Q: What does DFT (PBE) give for a two-dimensional (2D) nanosheet of ordered In₀.₇₅Ga₀.₂₅Te (strained +3% along both in-plane axes)?
A: The mean in-plane stress, positive in tension is 1.458 N/m.

Task: estimate the DFT-LDA result for a sheet of As (-2% biaxial strain in its plane).
Answer: mean in-plane stress, positive in tension -1.673 N/m